Computed values

1. C7H3F2Sb in P21/m: r2SCAN+D3(BJ) average distance from the Sb site to its first coordination shell 2.080 Å
2. LiSb<sub>3</sub>O<sub>8</sub> in C2/m: DFT-r2SCAN average distance from the Sb site to its first coordination shell 1.932 Å